r2SCAN meta-GGA gives Ir-193 Mossbauer data on intermetallic Ca6IrAu2 [P2_1/c] an Ir quadrupole splitting of 0.68 mm/s, an EFG V_zz (Ir) of 4.32 ×10²¹ V/m² and an EFG asymmetry parameter η at the Ir site of 0.32. r²SCAN+rVV10 gives Rb2AuHCl6 [I4/mmm] an unsigned quadrupole coupling constant (QCC) of Au of 47.9 MHz and a highest pure quadrupole resonance frequency of gold of 24.0 MHz. r²SCAN with spin–orbit coupling predicts that the scandium chromium gallium carbide Sc2CrGaC [P4/mmm] has a Cr orbital moment for magnetization along the c axis of -0.017 μ_B. r²SCAN with spin–orbit coupling predicts that intermetallic Nb3Fe8Pt [P3m1] has a magnetic anisotropy energy density of -2.31 MJ/m³ and an E_MCA of -0.29 meV per magnetic atom. r²SCAN with HSE06 band edges gives an aluminum atom occupying a tin lattice site in α-BaSn(PO4)2 (at the chemical potential limit most favorable to the defect) (remark: further charges may be stable) a formation energy in the 0 charge state with the Fermi level at the valence band maximum of 1.09 eV. r2SCAN meta-GGA gives the lithium barium iridium oxide LiBa3IrO6 [C2/c] an EFG V_zz (Ir) of 19.7 ×10²¹ V/m² and an EFG asymmetry parameter η at the Ir site of 0.19. r²SCAN with HSE06 band edges predicts that a chromium atom occupying a germanium lattice site in α-quartz GeO2 [P3_121] (at the chemical potential limit most favorable to the defect) has a formation energy in the +2 charge state with the Fermi level at the valence band maximum of -2.83 eV, a formation energy in the +1 charge state with the Fermi level at the valence band maximum of -1.41 eV, a formation energy in the 0 charge state with the Fermi level at the valence band maximum of 1.10 eV and a formation energy in the -1 charge state with the Fermi level at the valence band maximum of 5.99 eV. r2SCAN meta-GGA gives Au-197 Mossbauer data on intermetallic Ca2AgAu [Amm2] an Au quadrupole splitting of 1.48 mm/s, an EFG V_zz (Au) of 13.5 ×10²¹ V/m² and an EFG asymmetry parameter η at the Au site of 0.49.